First-principles data

Crystal & Symmetry & Method & Volume [Å³/atom] \\
\hline
ZrNi$_{2}$Ga$_{5}$ & I4/mmm & r2SCAN & 14 \\
RbCu$_{4}$PoS$_{2}$ & P4/mmm & r2SCAN & 20 \\